Computed values

trigonal Cr2Fe (P-3m1, no. 164) by AM05 (remark: doubtful: it includes the strain energy of another functional's geometry) → relative total energy (Fmmm phase taken as zero) 52.46 meV/atom